formula & space group & system & theory & remark & result \\
\hline
orthorhombic hafnium zirconium aluminum nitride HfZr$_{2}$AlN & Cmcm & - & HISS & - & DOS within ~0.4 eV of E$_{F}$ 0.376 states/eV per atom; highest zone-center phonon frequency of the computed cell 548.5 cm^-1 \\
5H-AlCaSi & - & substitutional arsenic impurity at the silicon site (site 3 of 3), 1 in 20 & LDA & doubtful: it includes the strain energy of another functional's geometry & ΔE$_{sub}$ -0.63 eV \\
tetragonal Rh$_{3}$NiZn$_{4}$ intermetallic & P4/mmm & substitutional iridium impurity at the rhodium site (8-fold site), 1 in 12 & r2SCAN+SOC & doubtful & DOS within ~0.4 eV of E$_{F}$ 0.557 states/eV per atom \\
δ-NW & P$\bar{6}$m2 & substitutional silver impurity at the tungsten site, 1 in 18 & r2SCAN+SOC & - & DOS within ~0.4 eV of E$_{F}$ 0.391 states/eV per atom \\
rhombohedral Ge$_{3}$Te$_{4}$ & R$\bar{3}$m & - & BEEF-vdW & - & volume 29.6 Å³/atom \\
tetragonal Pd$_{2}$Au$_{2}$Al intermetallic & I4/mmm & - & HSE06 & - & calculated bandgap 0.00 eV \\
NaRa2O6At & Fm-3m & neutral O vacancy, 30-atom cell & CAM-B3LYP & - & calculated highest occupied to lowest unoccupied eigenvalue gap 3.914 eV \\
orthorhombic cesium platinum sulfide Cs$_{2}$Pt$_{3}$S$_{4}$ & Fmmm & - & HISS & - & calculated maximum bandgap in the neighbourhood of the Fermi energy 3.151 eV; calculated highest occupied to lowest unoccupied eigenvalue gap 3.151 eV \\
rhombohedral silver tin antimonide AgSn$_{2}$Sb(11$\bar{2}$0) surface & R$\bar{3}$m & 4.2 Å film & PBEsol & - & DOS within ~0.2 eV of E$_{F}$ 0.440 states/eV per atom \\
monoclinic vanadium sulfide V$_{3}$S$_{4}$(010) surface & C2/m & 7.9 Å film & LDA & not the ground state & magnetic moment per atom 0.46 Bohr magnetons per atom \\
LN-type O$_{3}$SnZn & - & - & HSE06 & - & volume 11.3 Å³/atom \\
hexagonal LaPdCd intermetallic & P$\bar{6}$2m & (10$\bar{1}$0) slab, 19.8 Å film & r2SCAN & - & DOS within ~0.2 eV of E$_{F}$ 0.723 states/eV per atom \\
tetragonal As$_{2}$Ga$_{4}$NSb & I$\bar{4}$ & - & HSE06 & - & calculated maximum bandgap in the neighbourhood of the Fermi energy 0.407 eV; calculated highest occupied to lowest unoccupied eigenvalue gap 0.407 eV \\
G-phase Al$_{12}$Mn & - & substitutional vanadium impurity at the manganese site, 1 in 4 & MACE-MPA-0 (machine-learned potential) & - & ΔE$_{sub}$ -0.04 eV \\
HfZrC & P3m1 & (11-20) surface, 8.2 Å film & r2SCAN+SOC & doubtful: it includes the strain energy of another functional's geometry & specific surface energy 2.43 J/m^2 \\
trigonal Cs$_{2}$H$_{6}$Si(11$\bar{2}$0) surface & P$\bar{3}$m1 & 5.7 Å film & HISS+SOC & - & ionisation energy 4.34 eV \\
orthorhombic Br$_{2}$IZr & Amm2 & - & rVV10 & - & DOS within ~0.4 eV of E$_{F}$ 0.622 states/eV per atom \\
trigonal Sc$_{2}$HfRu$_{3}$ intermetallic & P$\bar{3}$m1 & neutral ruthenium vacancy (next to 4 Hf and 4 Sc), 36-atom cell & HSE06 & - & DOS within ~0.4 eV of E$_{F}$ 0.443 states/eV per atom \\
rhombohedral C$_{3}$NTi$_{3}$V & R3m & substitutional arsenic impurity at the nitrogen site, 1 in 4 & TM & - & DOS within ~0.4 eV of E$_{F}$ 0.332 states/eV per atom \\
Zr3AlC2 MAX phase & P63/mmc & La substituting for Zr (6-fold site), 1 in 24 & PBEsol & - & DOS within ~0.4 eV of E$_{F}$ 0.330 states/eV per atom \\
orthorhombic AlGa$_{2}$N$_{2}$P & Imm2 & neutral aluminum on the phosphorus site, 30-atom cell, from the pure elements & r2SCAN & - & ΔE$_{f}$ 3.19 eV \\
monoclinic cerium cobalt carbide CeCoC$_{2}$(010) surface & Cc & 10.4 Å film & r2SCAN+rVV10 & - & workfunction 3.07 eV \\
Sc2InN3 & P4/nmm & (100) surface, 9.6 Å film & r2SCAN & - & mean NN distance 2.167 Å; z$_{max}$ − z$_{min}$ of the slab's atomic positions 8.124 Å; minimum nearest-neighbour distance 2.101 Å \\
rhombohedral thorium iron hydride ThFeH$_{6}$ & R$\bar{3}$m & substitutional lutetium impurity at the thorium site, 1 in 4 & LDA & - & total spin moment m$_{s}$ of the cell 0.999 μ_B; highest spin moment of any atom 0.344 μ_B \\
trigonal LaAu$_{2}$ZnGa$_{2}$ intermetallic & P$\bar{3}$m1 & (10$\bar{1}$0) slab, 11.4 Å film & HSE06 & - & DOS within ~0.2 eV of E$_{F}$ 0.442 states/eV per atom \\
trigonal hafnium vanadium antimonide Hf$_{6}$VSb$_{2}$ & P31m & neutral hafnium vacancy (14-fold site), 27-atom cell, from the pure elements & PBEsol & - & ΔE$_{f}$ 1.15 eV \\
Mg2ZrPt3 & P4/mmm & - & r2SCAN & - & unit cell dimension a 3.027 Å; lattice constant c 10.71 Å \\
tetragonal AsP$_{3}$Sb$_{4}$Sc$_{8}$ & I4/mmm & - & HSE06 & - & DOS within ~0.4 eV of E$_{F}$ 0.100 states/eV per atom; energy of mixing ΔE$_{mix}$ (reference states: Sc$_{2}$AsSb and Sc$_{2}$PSb, both in space group P4/mmm) -0.381 meV/atom \\
hexagonal Ba$_{4}$PdCuZn$_{2}$ intermetallic & P$\bar{6}$m2 & - & PBEsol & without LO-TO splitting & ω$_{max}$(Γ) 172 cm^-1 \\
rhombohedral gallium aluminum arsenide Ga$_{2}$AlAs$_{3}$ & R3 & substitutional indium impurity at the aluminum site (site 2 of 2), 1 in 4 & r2SCAN & - & ΔE$_{sub}$ 0.60 eV \\
tetragonal Pd$_{4}$CuNiIn$_{6}$ intermetallic & I4/mmm & - & MACE-MPA-0 (machine-learned potential) & - & compression modulus 103 GPa \\
Rb2TeBr4I2 & I4/m & neutral I vacancy, 36-atom cell & HSE06 & - & calculated maximum bandgap in the neighbourhood of the Fermi energy 1.360 eV; calculated highest occupied to lowest unoccupied eigenvalue gap 1.360 eV; total spin moment m$_{s}$ of the cell 1 μ_B; highest spin moment of any atom 0.344 μ_B \\